WN (space group No. 221), cadmium in an interstitial position (Cd_i); r2SCAN (remark: not checked against measurements; it pushes an atom of W off its site); heat of solution of Cd from bulk cadmium 4.74 eV
quartz (SiO2) (space group No. 154), fluorine–sulfur defect pair (FO–SO), charge 0, spin 1/2, about C1 symmetry, nucleus: O with 2 Si at 1.61 Å, 5.04 Å from the atom with the most spin; HSE06 (remark: this charge is never the stable one); ¹⁷O Fermi contact term -3.48 MHz; ¹⁷O anisotropic hfi parameter (A∥ − a)/2 -0.50 MHz; e²qQ/h for ¹⁷O -5.59 MHz; asymmetry of the EFG tensor 0.14; net unpaired spin inside the atomic Voronoi polyhedron 0.006 electrons; net p-electron spin within the atom's projector augmented-wave sphere 0.002 electrons